Computed values

## CdSnSe2 (No. 156)
PBE results
V/N: 34.0 Å³/atom

## ordered HgSe0.5Te0.5 (No. 166), at 1.5 GPa
PBE results
cell length a: 4.180 Å
unit-cell edge length c: 20.62 Å
crystal density: 9.700 g/cm^3
average nearest-neighbor distance: 2.935 Å
shortest Se–neighbor distance in the first coordination shell: 2.907 Å
distance from Se to its farthest first-shell neighbor: 2.907 Å

## CdNiCs6O2 (No. 187)
PBE results
cell length a: 8.402 Å
unit-cell edge length c: 7.294 Å
crystal density: 3.726 g/cm^3
average nearest-neighbor distance: 3.125 Å
shortest Cs–neighbor distance in the first coordination shell: 2.845 Å
distance from Cs to its farthest first-shell neighbor: 2.870 Å

## PtSSe (No. 2), ordered P-1 structure with 62% unlike-atom pairs
r2SCAN+rVV10 results
density of states within about 0.4 eV of the Fermi energy: 0.150 states/eV per atom

## face-centered cubic Pt
PBEsol results
density of states within about 0.2 eV of the Fermi energy: 1.800 states/eV per atom
average Fermi velocity: 4.329 10⁵ m/s
direction-averaged Drude plasma frequency: 8.874 eV
direction-averaged ρλ: 3.434 10⁻¹⁶ Ω m²
experimental value: plasma energy = 5.15 eV (fcc, optical)

## Sn4S3Se4Te (P3m1), -1.5% uniaxial strain along [0001]
r2SCAN+D3(BJ) results
average strain perpendicular to the loading direction: 0.137 %

## Ge2Sb2Se2Te3 (No. 8), biaxially strained by +1.2% in the (001) plane
MACE-MPA-0 (machine-learned potential) results
E_strain: 1.651 meV atom⁻¹
mean biaxial stress (tension positive): 0.696 GPa

## SnCdO2 (No. 99)
LDA results
V/N: 16.1 Å³/atom

## GaIn2As3 (No. 119), biaxially strained by +3% in the (001) plane
PBEsol results
out-of-plane strain normal to (001): -3.292 %

## VZrN2 (No. 123)
PBE results
density of states within about 0.2 eV of the Fermi energy: 0.708 states/eV per atom
average Fermi velocity: 3.871 10⁵ m/s

## YPb2PS6 (Fm-3m)
PET-MAD-S 1.6 (machine-learned potential) results
enthalpy of formation: -0.57 eV atom⁻¹

## TiHfGe2Si2 (C2)
PET-OMAD-S (machine-learned potential) results
V/N: 15.7 Å³/atom

## TiSi3O8 (No. 156)
rigid-ion Morse (force field) results
V/N: 18.5 Å³/atom

## GaInO3 (No. 161)
PBE results
remark: without LO-TO splitting
highest phonon wavenumber at q = 0 (without LO–TO splitting): 604 cm-1

## GaTe, 2D sheet
MS2 results
theoretical E_g: 1.71 eV

## Co7Ta6 μ phase
EAM (force field) results
remark: without LO-TO splitting
highest phonon wavenumber at q = 0 (without LO–TO splitting): 367 cm-1

## CdSiN2 (No. 160), lattice parameters set to ZnSiN2 values
PET-OMat-S (machine-learned potential) results
remark: without LO-TO splitting
highest phonon wavenumber at q = 0 (without LO–TO splitting): 1189 cm-1

## ordered Sc0.75Al0.25N (No. 166), under uniaxial strain of +1% in the [11-20] direction
PBEsol results
unit-cell edge length c: 30.16 Å
crystal density: 4.292 g/cm^3
average nearest-neighbor distance: 2.167 Å
shortest Sc–neighbor distance in the first coordination shell: 2.207 Å
distance from Sc to its farthest first-shell neighbor: 2.224 Å
average strain perpendicular to the loading direction: -0.204 %

## Mo3ReS4Te4 (No. 156)
r²SCAN results
density of states within about 0.4 eV of the Fermi energy: 0.268 states/eV per atom

## Cs2Ag2CrO4 (C2/m)
r²SCAN results
maximum atom-resolved spin moment: 2.960 μ_B

## Pd4Ir2Ge2Si (No. 6)
PET-OMat-S (machine-learned potential) results
wavenumber of the lowest-lying optical phonon at the Brillouin zone centre (negative if imaginary): 53.59 cm-1

## L10 NiCu (P4/mmm)
MACE-MPA-0 (machine-learned potential) results
stiffness matrix element C44: 105.3 GPa
VRH Poisson's ratio: 0.316
longitudinal sound velocity v_l (polycrystalline): 5.175 km/s
polycrystalline shear wave velocity: 2.682 km/s
Debye temperature from elastic constants: 396.3 K

## Ti4CN3 (Pm-3m), at 7.5 GPa
PBEsol results
V/N: 9.2 Å³/atom

## Ge2ZrSiO6 (Pmm2)
MACE-MPA-0 (machine-learned potential) results
V/N: 13.0 Å³/atom

## Cd4SiS6 (No. 9), sheared by +3% between the [010] and [001] axes
HSE06@PBE results
theoretical lowest direct band-gap energy E_dir: 2.506 eV
experimental value: unstrained Cd4SiS6 (monoclinic, Cc): band gap = 2.75 eV

## Ti2TaHfO8 (No. 47), biaxially strained by -0.5% in the (001) plane
r²SCAN results
V/N: 11.3 Å³/atom

## ordered Sn1.5Ge1.5N4 (No. 146), biaxially strained by -0.8% in the (0001) plane
PBEsol results
V/N: 12.9 Å³/atom

## NiCrSe2 (No. 164), at 7.5 GPa
AM05 results
density of states within about 0.2 eV of the Fermi energy: 0.612 states/eV per atom
average Fermi velocity: 3.301 10⁵ m/s
spin polarisation of the electronic states near the Fermi level: 54.70 %
maximum atom-resolved spin moment: 2.474 μ_B

## RuNb2ZrSi4 (No. 6)
optB88-vdW results
V/N: 15.8 Å³/atom

## InBeN (P21/c)
r2SCAN+D4 results
V/N: 13.2 Å³/atom

## CrNbCN (R3m)
PBEsol results
enthalpy of formation: -0.58 eV atom⁻¹

## Mg3Cd3Zn2S8 (C2/m)
r²SCAN results
V/N: 18.3 Å³/atom